{"formula": "Si3H8* → SiH3SiHSiH3* + H* on Cl-precovered, Si-terminated NiSi2(111) (8.7 Cl/nm²)", "case": "slab area 1.15 × 10⁻¹⁴ cm² per cell", "xc": "rev-vdW-DF2", "remark": "the surface itself rearranges", "r(Si···H) of the scissile bond in the transition structure [Å]": 2.08, "transition-state imaginary-mode wavenumber with immobile slab atoms, sign dropped [1/cm]": 815, "Bader charge on the adsorbate in the transition state (net) [e]": -0.23, "zero-point energy contribution to the forward activation barrier [eV]": -0.03}
{"formula": "SiH2Cl2* → SiHCl2* + H* step on a RhSi(011) surface (MnP type, b < a < c) terminated by Si and precovered with 12.6 Si atoms per nm²", "case": "slab area 1.58 × 10⁻¹⁴ cm² per cell", "xc": "rev-vdW-DF2", "remark": "the search may have missed a lower arrangement of the layer", "r(Si···H) of the scissile bond in the transition structure [Å]": 1.70, "transition-state imaginary-mode wavenumber with immobile slab atoms, sign dropped [1/cm]": 40, "Bader charge on the adsorbate in the transition state (net) [e]": -0.44, "zero-point energy contribution to the forward activation barrier [eV]": -0.09}